Simulation summary

Q: What does r2SCAN+rVV10 give for one Kr atom in organosilicate glass (SiCOH) with CH2 as a quarter of its bridges (modelled as Si32C16O48H32) (at one cell's bottleneck, in a ring of 10 Si, 3 C and 7 O atoms, centred 1.6 Å from the nearest atom of the undisturbed glass, closest contact Kr to H 2.42 Å) (remark: not checked against measurements; the glass is a bond-switching model)?
A: The permeation energy barrier ΔE$_{perm}$ (top of the easiest pathway through the glass, with the free gas as zero) is 1.48 eV, the diffusion barrier (highest point on the lowest-barrier path through the glass, relative to the lowest-energy site) is 1.79 eV and the ZPE correction to the permeation barrier is 0.02 eV.

Task: estimate the r²SCAN result for an O atom (bonded to 3 In and 1 Ga; 2.65 Å from the defect) at an O vacancy holding two H (charge +2; as one H on metal and a hydroxyl; the missing O was bonded to 2 In and 1 Zn; nearest metals In at 2.0 Å, In at 2.3 Å, Zn at 2.7 Å, Ga at 3.4 Å and Ga at 3.6 Å) in amorphous-phase InGaZnO$_{4}$ (remark: not checked against measurements; a learned potential made the glass; the structure isn't a minimum in HSE06; without the cell's charged background, about 0.2 eV higher per unit of positive charge; with the core hole its sign may differ).
Answer: initial-state O 1s core-level binding energy shift relative to the O average in the defect-free film 0.30 eV and change in the atom's initial-state O 1s binding energy on introducing the defect 0.18 eV

Task: estimate the r2SCAN+rVV10 result for a (110) MgO/CaO superlattice in the rock-salt structure (3 and 1 cation planes in turn, stress-free, space group Pmmm, pseudocubic axes a ≤ b) (remark: this method missed its lab check).
Answer: soft-mode frequency along the a axis 158 cm^-1, soft-mode frequency ω$_{s}$ in the b direction 158 cm^-1, frequency of the c-polarised soft phonon 239 cm^-1, relative contribution of the soft mode to the lattice dielectric constant along a 0.39, b-axis soft-mode contribution normalized to the b-axis ionic dielectric constant 0.39 and ratio of the soft-mode dielectric strength to the ionic permittivity along c 0.85

Q: What does PBE0-D3(BJ)//ωB97X-D3(BJ) give for the gas-phase dissociative ionization e⁻ + WF6(NMe3) → WF5(NMe3) + F⁺ + 2 e⁻ (remark: not checked against measurements)?
A: The thermochemical threshold at 0 K is 21.15 eV.

Q: What does HISS give for Cl on O's site in amorphous In-Ga-Zn oxide (In:Ga:Zn = 5:1:3) (at an O site originally bonded to Ga at 1.79 Å, Zn at 1.88 Å, In at 2.10 Å) (remark: a learned potential made the glass; not checked against measurements; one site in one model)?
A: The energy change on filling the oxygen vacancy from ½Cl$_{2}$ (charge 0 before and +1 after, Fermi level at the conduction band edge, negative if favourable) is -1.22 eV and the energy change on filling the oxygen vacancy from ½Cl$_{2}$ (charge +2 before and +1 after, Fermi level at the conduction band edge, negative if favourable) is -1.22 eV.

Task: estimate the DLPNO-CCSD(T)/CBS//B3LYP-D4 plus ωB97M-V/SMD solvation result for the breaking of the silicon-silicon bond in SiHF$_{2}$-SiH$_{3}$ (a molecular model of silicon) by the HF$_{2}$⁻ ion in water (3 added explicit waters, c(etchant) = 1 mol/L, along the associative path) (remark: this method missed its lab check; in ωB97M-V/SMD it lies below a neighboring minimum, so is no barrier from that side).
Answer: Gibbs energy ΔG of the 2-fold H-transfer transition state TS4 referenced to the separate reactants at 25 °C 24.0 kJ mol⁻¹

Task: estimate the RPBE result for Ta at the coincidence interface of Mo(110) with Si-terminated 3C-SiC(111) (one solute atom per 0.84 nm², matched at 6:5 surface cells, rotated by 19.5°, SiC strained by 2.3% and 0.2%) (remark: not checked against measurements; an idealized interface, with no sites tried inside the SiC).
Answer: segregation energy at the most stable site, relative to a substitutional site in bulk Mo (negative = favorable segregation) -0.08 eV

Q: What does ωB97X-D3(BJ) give for the transition state of the gas-phase ligand exchange MoO2(acac)2 + AlH3 → MoH(O)2(acac) + AlH2(acac) (singlet path; acac: acetylacetonate)?
A: The breaking molybdenum–oxygen bond distance is 2.12 Å, the Mo-O Mayer bond order (breaking bond) is 0.85, the breaking aluminum–hydrogen bond distance is 1.97 Å, the Al-H Mayer bond order (breaking bond) is 0.20, the forming Mo–H bond length is 1.73 Å and the Mayer bond order of the developing molybdenum–hydrogen bond is 0.76.

Q: What does rev-vdW-DF2 give for the band of the Mo-O stretch of O bonded to Mo and Si (mixed with the Si-O stretch of O bonded to Mo and Si; one mode per cell) at the reacting site before the step O-MoCl4* + H2O → O-MoCl3(OH)* + HCl (earlier: MoCl5 binds at O-H and loses Cl as HCl) on α-cristobalite SiO2(101) with 4.9 single silanols per nm² (1.6 nm² cell) (remark: not checked against measurements)?
A: The IR intensity per cell with the field normal to the surface is 480 km/mol.

Q: What does r2SCAN+rVV10 give for one H2 molecule in vitreous Al$_{3}$O$_{3}$N (transition state at the bottleneck of one cell, in a ring of 4 Al, 1 N and 3 O atoms, centered 0.94 Å from the nearest atom of the unperturbed glass, shortest contact H–O 1.60 Å) (remark: a learned potential made the glass; bonds of the glass change; for the intact gas, which may also react with the glass)?
A: The highest harmonic frequency from the guest-only partial Hessian is 4040 cm^-1, the ω$_{harm}$ of the guest (2nd highest mode, fixed host) is 1340 cm^-1, the 3rd largest harmonic wavenumber of the guest species with the host immobilized is 1160 cm^-1, the guest harm. vib. freq. (4th highest, glass fixed) is 820 cm^-1 and the guest harm. vib. freq. (5th highest, glass fixed) is 610 cm^-1.

Task: estimate the r²SCAN result for the coherent twin boundary through the anions on (111) in TiC [Fm-3m] (remark: rough).
Answer: normal displacement across the fault (positive for expansion) 0.19 Å

Task: estimate the HSE06 + Boltzmann transport with a constant mean free path result for tetragonal LuCu$_{4}$Al$_{8}$ [I4/mmm] (at the r2SCAN equilibrium geometry) (remark: the same calculation in r2SCAN missed its lab check; a component's sign depends on the scattering that is assumed).
Answer: low-field Hall coefficient R$_{0}$ for H ∥ a at T = 295 K 2.77 ×10⁻¹⁰ m³/C, low-field ordinary Hall coeff. (295 K, B ∥ c, n-type negative) -1.09 ×10⁻¹⁰ m³/C and low-field ordinary Hall constant at 295 K, averaged over field directions (positive if hole-like) 1.48 ×10⁻¹⁰ m³/C

Task: estimate the rev-vdW-DF2 result for NH$_{2}$* on Ir(111) (lateral cell area: 1.03 nm²) (remark: lies above a mixture of thinner and denser layers in rev-vdW-DF2).
Answer: surface work function at 12.6 adsorbates/nm² 3.73 eV, average Bader charge per adsorbate at a coverage of 12.6 nm⁻² -0.29 e, surface work function at 13.6 adsorbates/nm² 3.68 eV and average Bader charge per adsorbate at a coverage of 13.6 nm⁻² -0.28 e

Q: What does PBEsol ΔSCF on r2SCAN+rVV10 geometries give for a C atom (in C3H9Si; bonded to 3 H and Si; one of 3 alike) of the adsorbed product of the step O-H* + SiMe3(NMe2) → O-SiMe3* + HNMe2 on hydroxylated wurtzite ZnO(0001) (5.6 bridging OH/nm²) (adsorbed at a surface density of 0.92 × 10¹⁴ per cm²) (remark: its lab check passed, but had no case like this; the slab has an unscreened polarization field; the slab's own field lowers the top's lines by roughly 0.2 eV against the substrate's; the product may have lower forms)?
A: The C 1s XPS binding energy referred to the vacuum level of the surface before adsorption and calibrated to a single measured peak is 287.78 eV.

Task: estimate the RPBE//rev-vdW-DF2 result for the reaction Mo((CH3)3CN)2Cl2(g) + CH3CH2OH(g) → Mo(s) + 2 CH3C(CH3)NH(g) + CH3CHO(g) + C2H4(g) + 2 HCl(g) (remark: this method missed its lab check, putting depositions too far uphill).
Answer: E$_{elec}$(products) − E$_{elec}$(reactants) 3.32 eV, reaction free energy at 200 °C with each gas at 1 bar -0.14 eV, reaction free energy at 300 °C with each gas at 1 bar -0.77 eV and reaction free energy at 400 °C with each gas at 1 bar -1.39 eV

Task: estimate the RPBE result for a Si3≡Si• dangling bond near the HfO$_{2}$/Si(001) interface (0.6 Å into the Si from interface 1, the upper (001) face of Si against HfO2, total charge 0, reaction: Si• + H2O → Si-OH + H) (remark: one path at one site in one model; the released atom ends up bonded, not free; an end point may not be fully relaxed; not checked against measurements).
Answer: ΔE$_{rxn}$ 0.07 eV

Task: estimate the DLPNO-CCSD(T)/CBS//B3LYP-D4 plus ωB97M-V/SMD solvation result for H$_{3}$O⁺-promoted acid hydrolysis of the B–O bond of the B(OH)$_{2}$–OSi(OH)$_{3}$ cluster in water (model of borosilicate glass) (3 additional explicit water molecules, 1 M etchant, associative pathway, not the lowest path found) (remark: this method missed its lab check; probably too high, as the hydronium must stay beside the bond).
Answer: Δ‡G at 25 °C (greatest increase from the reactants or any preceding local minimum) 86.8 kJ mol⁻¹

Task: estimate the PBE0-D3(BJ) result for the gas-phase reaction Ge(nPr)4 → GeH(nPr)3 + propene.
Answer: size of the imaginary frequency along the reaction coordinate at the transition state 946 cm^-1, breaking C-H bond length in the transition state 1.374 Å, breaking Ge-C bond length in the transition state 2.437 Å and d(Ge-H) of the forming bond in the transition state 1.726 Å

Q: What does rev-vdW-DF2//r2SCAN+rVV10 give for bis(ethylbenzene)molybdenum adsorbed on a full inhibitor layer of butylphosphonic acid (bound by BuPO3H2 → PC4H10O3* + ½ H2; 5.4 per nm²), less one molecule per cell, on clean tungsten (110) surface (slab cell with a surface area of 1.48 nm²) (remark: not checked against measurements; the reference layer relaxed to a lower form)?
A: The adsorption energy of the intact molecule, negative when bound is -0.52 eV.

Q: What does PBE0-D3(BJ)//ωB97X-D3(BJ) give for the gas-phase dissociative electron attachment e⁻ + ZnEt(SiMe3) → Zn(SiMe3)⁻ + C2H5 (remark: not checked against measurements)?
A: The thermochemical threshold at 0 K is 1.78 eV.

Q: What does r²SCAN give for a free-standing 1.76 nm thick (111) film of Rh [Fm-3m] (8 atomic layers, with 8 H atoms/nm² adsorbed in an ordered layer on the top face, 300 K, current along [10-1]) (remark: not checked against measurements; magnetic here, unlike the bulk, perhaps spuriously; functionals differ widely on its moments)?
A: The G$_{ball}$/W (ΔE$_{F}$ = -0.2 eV) is 38.6 G₀/nm, the G$_{ball}$/W (ΔE$_{F}$ = -0.1 eV) is 37.5 G₀/nm, the G$_{ball}$/W (ΔE$_{F}$ = +0.1 eV) is 37.5 G₀/nm and the G$_{ball}$/W (ΔE$_{F}$ = +0.2 eV) is 36.2 G₀/nm.

Q: What does r²SCAN give for the IDB*-type inversion domain boundary on the (11$\bar{2}$0) plane of hexagonal CdSe [P6$_{3}$mc] (translated along the interface relative to the ideal geometry)?
A: The normal displacement across the fault (positive for expansion) is 0.126 Å.

Q: What does rev-vdW-DF2 on r2SCAN+rVV10 geometries give for lone tantalum atom on a free-standing one-layer InSe membrane with one missing Se atom in the top face (remark: the same calculation in r2SCAN+rVV10 missed its lab check; may not be converged)?
A: The energy of the transition state for crossing the sheet, with the free atom as zero is -4.21 eV and the energy of the penetration transition state referenced to the adatom on the pristine sheet is 0.66 eV.

Task: estimate the r2SCAN with HSE06 band edges result for a Mo-on-Ti substitution ($\mathrm{Mo_{Ti}}$) in tetragonal BaTiO$_{3}$ (optimal growth conditions for doping, Mo at 0 eV and Ti at -3.85 eV on a chemical-potential scale where the pure elements are 0) (remark: the perfect host is probably unstable at 0 K; not checked against measurements).
Answer: formation energy in the +2 charge state with the Fermi level at the valence band maximum -5.15 eV, formation energy in the 0 charge state with the Fermi level at the valence band maximum 0.11 eV, formation energy in the -1 charge state with the Fermi level at the valence band maximum 2.82 eV and defect formation energy E^f for a mid-gap Fermi level -1.84 eV

Q: What does optB88-vdW//rev-vdW-DF2 give for TaBr4 adsorbed on N-terminated ε-TaN(10-11) (remark: the same calculation in rev-vdW-DF2 missed its lab check; some starts fell apart, so it may be short-lived)?
A: The adsorption energy (negative values indicate binding) is -5.45 eV and the ΔE$_{f}$ (vs. Ta(s), HBr(g), H$_{2}$(g)) is -8.10 eV.

Task: estimate the RPBE//rev-vdW-DF2 result for the reaction Mo(C6H6)2* → Mo(cyclo[CCHCHCHCHCH])(C6H6)* + H* on Mo/N-terminated β-Mo2N(001).
Answer: TS energy vs. gas-phase reactant 0.62 eV

Task: estimate the r2SCAN + Kubo-Greenwood on PBEsol geometries result for randomly located oxygen interstitial defects (O_i) in cubic RuSi [Pm$\bar{3}$m] (2.8 defects per 100 lattice sites, static lattice, directionally averaged) (remark: not checked against measurements).
Answer: residual resistivity ρ$_{0}$ 60.5 micro-ohm cm and concentration-normalised residual resistivity of the defects 21 μΩ cm per % of sites

Task: estimate the optB88-vdW//rev-vdW-DF2 result for dissociation of adsorbed SiBr$_{3}$ into SiBr$_{2}$* and Br* on Si-terminated NbSi$_{2}$(10$\bar{1}$2) (remark: the same calculation in rev-vdW-DF2 missed its lab check; no saddle was found on the path).
Answer: energy of the highest point on the proposed path relative to the adsorbed reactant 0.11 eV

Q: What does ωB97M-V//ωB97X-D3(BJ) give for gaseous SnHI3 (name: hydridotriiodotin)?
A: The I 5p character of the added electron's orbital in the geometry-optimised anion is 53 %, the Sn 5s character of the added electron's orbital in the geometry-optimised anion is 26 %, the Sn 5p character of the added electron's orbital in the geometry-optimised anion is 15 % and the RMS radius of the excess-electron orbital in the relaxed anion is 2.8 Å.

Task: estimate the rev-vdW-DF2 result for substitutional Hf at the Ir site 0.8 Å below the Si-terminated IrSi(011) surface (lattice parameters b < a < c) (remark: this method missed its lab check on pure metals).
Answer: substitution energy E$_{sub}$ (Hf on the Ir site, elemental solid reference states) 0.14 eV

Q: What does HSE06 on r2SCAN geometries give for an O atom (bonded to 2 Ga and 1 Zn at 1.89 to 1.97 Å) in amorphous In-Ga-Zn-O (In:Ga:Zn = 2:3:1) (quenched sample no. 2, free of defects) (remark: such values missed their lab check; a learned potential made the glass; the sign means little, as η is near 1)?
A: The ¹⁷O QCC (C_Q) is -4.69 MHz.

Q: What does binary-encounter-Bethe (BEB) theory on Hartree-Fock orbitals with an ωB97M-V threshold give for gaseous HfCl(OH)2 (name: chlorodihydroxohafnium) (remark: not checked against measurements; Hartree-Fock's electronic state may differ from DFT's)?
A: The maximum total EI cross section is 10.9 Å² and the electron ionization (EI) cross-section peak energy is 77 eV.